- trigonal Ta$_2$N (ditantalum nitride) (No. 162), diffusion of interstitial helium, highest-D direction, (001) in-plane: r2SCAN+rVV10 + harmonic transition-state theory on rescaled r2SCAN geometries and vibrations (remark: not checked against measurements; most of the impurity would be trapped at vacancies, so a measured diffusivity would be lower; reaching this path from the most stable site may cost more) log₁₀ D (D in m²/s) at 100 °C -10.3, log₁₀ D (D in m²/s) at 400 °C -8.6, log₁₀ D (D in m²/s) at 800 °C -7.9, activation energy for diffusion from the Arrhenius slope at 400 °C 0.25 eV, common logarithm of the diffusion frequency factor D₀ in m²/s at 400 °C -6.7
- TaN (P-62m), S migration by the interstitial mechanism, at rest S takes a site of N and pushes that atom out, in the slowest direction, within the (001) plane: PBEsol + harmonic transition-state theory on rescaled r2SCAN geometries and vibrations (remark: not checked against measurements; the small cell strains the interstitial, raising its energy; the small cell strains the saddle, raising its energy; one saddle of the network is mostly a move of host atoms, with an assumed prefactor; a lower path may have been missed; most of the impurity would be trapped at vacancies, so a measured diffusivity would be lower) log₁₀ D (D in m²/s) at 100 °C -76.2, log₁₀ D (D in m²/s) at 400 °C -45.1, log₁₀ D (D in m²/s) at 800 °C -30.7, activation energy for diffusion from the Arrhenius slope at 400 °C 5.16 eV, common logarithm of the diffusion frequency factor D₀ in m²/s at 400 °C -6.5
- tetragonal MoSi$_2$ (molybdenum disilicide) (No. 139), diffusion of interstitial phosphorus, kick-out path with P replacing lattice Si, fastest axis [001]: RPBE + harmonic transition-state theory on rescaled r2SCAN geometries and vibrations (remark: not checked against measurements; most of the impurity would be trapped at vacancies, so a measured diffusivity would be lower) log₁₀ D (D in m²/s) at 100 °C -22.6, log₁₀ D (D in m²/s) at 400 °C -15.2, log₁₀ D (D in m²/s) at 800 °C -11.8, activation energy for diffusion from the Arrhenius slope at 400 °C 1.23 eV, common logarithm of the diffusion frequency factor D₀ in m²/s at 400 °C -6.0
- orthorhombic MoN (molybdenum mononitride) (No. 62), diffusion of interstitial carbon, parallel to [001], the direction of highest diffusivity, at equilibrium C replaces one N and pushes it off its site: r2SCAN + harmonic transition-state theory (remark: not checked against measurements; a lower path may have been missed; most of the impurity would be trapped at vacancies, so a measured diffusivity would be lower; reaching this path from the most stable site may cost more) log₁₀ D (D in m²/s) at 100 °C -49.8, log₁₀ D (D in m²/s) at 400 °C -30.5, log₁₀ D (D in m²/s) at 800 °C -21.5, activation energy for diffusion from the Arrhenius slope at 400 °C 3.21 eV, common logarithm of the diffusion frequency factor D₀ in m²/s at 400 °C -6.4